DFT results

MnP-type IrSi (space group Pnma), (001) surface, 6.3 Å film | GGA-PBE | density of states within about 0.2 eV of the Fermi energy: 0.388 states/eV per atom
B2 MgRh, (110) facet, 8.8 Å film | LDA | density of states within about 0.2 eV of the Fermi energy: 0.950 states/eV per atom
Ni3Ga4 (space group C2/m), (001) facet, 13.7 Å film | GGA-PBEsol | density of states within about 0.2 eV of the Fermi energy: 0.494 states/eV per atom
ZnAl2 (space group P-3m1), (10-10) facet, 12.1 Å film | PBE+D3 | density of states within about 0.2 eV of the Fermi energy: 0.349 states/eV per atom
PbCdTe2 (space group R-3m), (11-20) facet, 6.6 Å film | GGA-PBEsol | density of states within about 0.2 eV of the Fermi energy: 0.300 states/eV per atom
YNiSi3 (space group Cmmm), (100) facet, 7.8 Å film | GGA-PBE | density of states within about 0.2 eV of the Fermi energy: 0.457 states/eV per atom
AuInO2 (space group R-3m), (10-10) facet, 3.8 Å film | r²SCAN | density of states within about 0.2 eV of the Fermi energy: 0.849 states/eV per atom
PtCu2Al2, slab model of the (001) surface, about 13 Å thick ({110} on the underlying tetragonal axes), with Co for the outermost Cu | r²SCAN | density of states within about 0.2 eV of the Fermi energy: 0.339 states/eV per atom | spin polarisation near the Fermi level: -21.11 % | largest single-site spin moment (m_max): 1.629 Bohr magnetons
Rh, (111) film, about 11 Å thick, with Co for the outermost Rh | GGA-PBEsol (remark: doubtful) | density of states within about 0.2 eV of the Fermi energy: 1.341 states/eV per atom
Ta3Ge2Si4, slab model of the (001) surface, about 13 Å thick ({0001} on the underlying hexagonal axes), with Pt for the outermost Si | GGA-PBEsol | density of states within about 0.2 eV of the Fermi energy: 0.580 states/eV per atom
ScAg, slab model of the (110) surface, about 10 Å thick, with La for the outermost Sc | GGA-PBEsol | density of states within about 0.2 eV of the Fermi energy: 1.163 states/eV per atom
NbWSe4 (space group Cm), sheet, 3 layers | r2SCAN+SOC | density of states within about 0.2 eV of the Fermi energy: 0.464 states/eV per atom